{"compound": "Tl5Sb4Bi", "space_group": "I-4m2, tetragonal", "method": "DFT-PBE", "wavenumber of the lowest-lying optical phonon at the Brillouin zone centre (negative if imaginary) [cm-1]": 13.47}
{"compound": "WMoTe4", "space_group": "P-6m2", "method": "rev-vdW-DF2", "compression modulus [GPa]": 40}